formula, space group, method, result
Cd2TeS, "P3m1, No. 156", r2SCAN+rVV10 shifted to the HSE06 gap, refractive index for 589 nm light polarised normal to the c axis 2.61; index of refraction for c-polarized light (589 nm) 2.76
Na2CoO3, C2/m, r2SCAN+U shifted to the HSE06 gap, "refractive index at 589 nm at 9° to the c axis 2.26; refractive index (589 nm, nearly ⊥ bc plane) 2.60; refractive index for 589 nm light polarised parallel to the b-axis 2.69"
IrFeTlO6, "P312, No. 149", r2SCAN+U shifted to the HSE06 gap, refractive index for 589 nm light polarised normal to the c axis 2.67; index of refraction for c-polarized light (589 nm) 2.66
KPa2O5F, P4/mmm, r2SCAN shifted to the HSE06 gap, refractive index for 589 nm light polarised normal to the c axis 1.92; index of refraction for c-polarized light (589 nm) 1.77
PuAgNaSe3, "Cmcm, No. 63", r2SCAN+rVV10 shifted to the HSE06 gap, refractive index for 589 nm light polarised parallel to the a-axis 2.83; refractive index for 589 nm light polarised parallel to the b-axis 2.86; index of refraction for c-polarized light (589 nm) 2.75
Zn2MgCs2S4, "C2/m, No. 12", r2SCAN+rVV10 shifted to the HSE06 gap, "refractive index at 589 nm at 3° to the c axis 2.18; refractive index for 589 nm light polarised parallel to the b-axis 2.20; refractive index (589 nm, nearly ⊥ bc plane) 2.24"
C8H12N2O6, "P2_1/c, No. 14", r2SCAN+rVV10 shifted to the HSE06 gap, index of refraction for c-polarized light (589 nm) 1.57; refractive index for 589 nm light polarised parallel to the b-axis 1.58; refractive index at 589 nm normal to the bc plane 1.63
Ag2NaBr3, "I4/mmm, No. 139", r2SCAN+rVV10 shifted to the HSE06 gap, refractive index for 589 nm light polarised normal to the c axis 2.13; index of refraction for c-polarized light (589 nm) 2.11
Y3MnO7, C2221, r2SCAN+U shifted to the HSE06 gap, refractive index for 589 nm light polarised parallel to the a-axis 2.56; refractive index for 589 nm light polarised parallel to the b-axis 3.01; index of refraction for c-polarized light (589 nm) 2.40
MoCrAlO6, "P4_2nm, No. 102", r2SCAN+U shifted to the HSE06 gap, refractive index for 589 nm light polarised normal to the c axis 2.70; index of refraction for c-polarized light (589 nm) 2.72
fibrous red P, P-1, r2SCAN+rVV10 shifted to the HSE06 gap, principal refractive index at 589 nm (41° from a) 3.02; refractive index at 589 nm at 45° to the c axis 3.21; 589 nm refractive index along an indicatrix axis inclined at 34° to b 3.51
FrHPO3F, "P-1, No. 2", r2SCAN shifted to the HSE06 gap, principal refractive index at 589 nm (47° from a) 1.51; 589 nm refractive index along an indicatrix axis inclined at 8° to b 1.54; refractive index at 589 nm at 36° to the c axis 1.58